DFT results

When a bilayer of GaSe-type Ga2SeTe (Se-Ga-Ga-Te from the bottom) sliding from AbbA BaaB to AbbA CbbC stacking (stacking sequence read from the bottom up, capital letters denote anions) is calculated with HSE06-D3(BJ) on r²SCAN+rVV10 geometries (remark: not checked against measurements), the change in the electrostatic potential jump, upper minus lower vacuum is -7.8 mV and the 2D ferroelectric polarization (half the magnitude of the out-of-plane dipole change per area on switching) is 0.035 pC/m.
When a bilayer of MoSiGeN4 (N-Si-N-Mo-N-Ge-N from the bottom) sliding from AbBcBbA BaAcAaB to AbBcBbA CbBaBbC stacking (stacking sequence read from the bottom up, capital letters denote anions) is calculated with HSE06-D3(BJ) on r²SCAN+rVV10 geometries (remark: not checked against measurements), the change in the electrostatic potential jump, upper minus lower vacuum is 86.7 mV and the 2D ferroelectric polarization (half the magnitude of the out-of-plane dipole change per area on switching) is 0.384 pC/m.
We ran LDA on a bilayer of SnSSe (Se-Sn-S from the bottom) on ZrSe2 sliding from AbC AbC to AbC BcA stacking (sites lettered from the bottom, anions in capitals, strained to a common lattice) (remark: not checked against measurements; rough, as the gap is nearly or fully closed) and found that its change in the electrostatic potential jump, upper minus lower vacuum is -108.6 mV, its 2D ferroelectric polarization (half the magnitude of the out-of-plane dipole change per area on switching) is 0.481 pC/m, its interlayer sliding barrier out of the AbC AbC stacking is 33.45 meV per unit cell, its ΔEb/A for sliding out of AbC AbC stacking is 2.818 meV/Å^2, its sliding energy barrier from AbC BcA stacking is 4.66 meV per unit cell and its peak sliding shear stress from the AbC AbC stacking configuration is 518 MPa.
We ran HSE06-D3(BJ) on r²SCAN+rVV10 geometries on a 0°-aligned GaSe bilayer with one layer shifting laterally from AbbA BccB to AbbA CaaC registry (biaxial strain of +4%, stacking sequence read from the bottom up, capital letters denote anions) (remark: not checked against measurements) and found that its change in the electrostatic potential jump, upper minus lower vacuum is 13.6 mV and its 2D ferroelectric polarization (half the magnitude of the out-of-plane dipole change per area on switching) is 0.060 pC/m.
When a bilayer of MoSSe (Se-Mo-S from the bottom) on MoSSe (S-Mo-Se from the bottom) sliding from AbA BcB to AbA CaC stacking (biaxial strain of -2%, stacking sequence read from the bottom up, capital letters denote anions) is calculated with HSE06-D3(BJ) on r²SCAN+rVV10 geometries (remark: not checked against measurements), the change in the electrostatic potential jump, upper minus lower vacuum is 56.0 mV and the 2D ferroelectric polarization (half the magnitude of the out-of-plane dipole change per area on switching) is 0.248 pC/m.
When a CdCl2 bilayer with antiparallel layers shifting laterally from AbC AcB to AbC BaC stacking order (stacking sequence read from the bottom up, capital letters denote anions) is calculated with r²SCAN+rVV10 (remark: not checked against measurements), the change in the electrostatic potential jump, upper minus lower vacuum is 29.6 mV, the 2D ferroelectric polarization (half the magnitude of the out-of-plane dipole change per area on switching) is 0.131 pC/m, the interlayer adhesion energy is 11.68 meV/Å^2, the sliding energy barrier is 13.75 meV per unit cell, the sliding barrier per area ΔE/A is 1.092 meV/Å^2 and the ideal interlayer shear strength is 252 MPa.